Computed values

B2GeMgN4 (space group I-42m, No. 121), under 4 GPa by GGA-PBEsol => static dielectric constant ε0 10.8
Tl5Cl2Br3 (space group C2/m) by GGA-PBEsol => static dielectric constant ε0 19.5
MgO16W4Zn3 (space group P2, No. 3) by GGA-PBEsol => static dielectric constant ε0 17.7
ordered Zn0.5Cd0.5P2 (space group Pc, No. 7), applied [010]–[001] shear of +3% by r²SCAN => static dielectric constant ε0 10.4
ordered AlP0.5As0.5 (space group I-42d, No. 122) by GGA-PBEsol => static dielectric constant ε0 11.0
Ba2AuP (space group R3m) by GGA-PBEsol (remark: doubtful) => static dielectric constant ε0 17.5
beta-Si3N4 (space group P63/m), -0.75% uniaxial strain along [11-20] by r²SCAN => static dielectric constant ε0 7.7 [experimental value: unstrained Si3N4 (β, P63/m): static permittivity = 7.9 (ceramic, 298 K)]
O2Si (space group Ibam, No. 72) by r²SCAN+D3(BJ)-ATM => static dielectric constant ε0 4.5 [experimental value: O2Si (amorphous, quartz glass): static permittivity = 3.8]